Computed values

## Si(111), with one CH3 on each top Si atom, one impact of a neutral 25 eV Ar atom, incident along the normal, on a line that passes 1.03 Å from H 2.3 Å above the top and 1.30 Å from H 2.3 Å above the top, slab at 0 K, depths below the host's highest atom, negative above it
r2SCAN molecular dynamics results
remark: one trajectory, not a mean
kinetic energy (KE) of the bombarding particle after 1.2 fs: 25.02 eV
kinetic energy (KE) of the bombarding particle after 7.1 fs: 24.81 eV
kinetic energy (KE) of the bombarding particle after 13.1 fs: 23.47 eV
kinetic energy (KE) of the bombarding particle after 19.4 fs: 19.68 eV
kinetic energy (KE) of the bombarding particle after 26.2 fs: 15.74 eV
kinetic energy (KE) of the bombarding particle after 33.6 fs: 14.33 eV

## bare TiN(100) surface, one impact of a neutral 50 eV Ar atom, perpendicular incidence, nominal impact point 0.1 Å from the midpoint of the top layer's widest interatomic gap, incidence axis 1.40 and 1.58 Å from N atoms in that layer, T_s = 0 K, depth zero at the host's topmost atom and increasing into the bulk
r2SCAN molecular dynamics results
remark: one trajectory, not a mean
kinetic energy (KE) of the bombarding particle after 0.8 fs: 50.03 eV
kinetic energy (KE) of the bombarding particle after 5 fs: 49.99 eV
kinetic energy (KE) of the bombarding particle after 9.2 fs: 49.72 eV
kinetic energy (KE) of the bombarding particle after 13.4 fs: 47.89 eV
kinetic energy (KE) of the bombarding particle after 17.8 fs: 40.61 eV
kinetic energy (KE) of the bombarding particle after 22.8 fs: 25.15 eV

## β-Si3N4(0001) with 6.0 NH2 and 6.0 NH per nm², after adding 5.3 HCl per nm², one impact of a neutral 50 eV Ar atom, incident along the normal, aimed at a point 0.1 Å from the highest Si atom, on a line that passes 1.22 Å from H 4.1 Å above the top and 0.33 Å from H 3.1 Å above the top, slab at 0 K, depths below the host's highest atom, negative above it
r2SCAN molecular dynamics results
remark: the total energy wasn't well conserved; one trajectory, not a mean
kinetic energy (KE) of the bombarding particle after 24.3 fs: 24.25 eV
kinetic energy (KE) of the bombarding particle after 30.1 fs: 20.76 eV
kinetic energy (KE) of the bombarding particle after 63.2 fs: 10.67 eV
kinetic energy (KE) of the bombarding particle after 150.1 fs: 1.11 eV
kinetic energy (KE) of the bombarding particle after 273 fs: 2.20 eV
kinetic energy (KE) of the bombarding particle after 379.4 fs: 1.34 eV

## amorphous SiO2 covered with Si-CH3 at 4.1 per 100 Å², one impact of a neutral 50 eV Ar atom, incident along the normal, on a line that passes 0.98 Å from H 1.2 Å above the top and 1.54 Å from H 1.4 Å above the top, slab at 0 K, at the moment of the greatest force on the projectile
r2SCAN molecular dynamics results
remark: the total energy wasn't well conserved; one trajectory, not a mean; a learned potential made the glass
kinetic energy (KE) of the impinging particle: 25.79 eV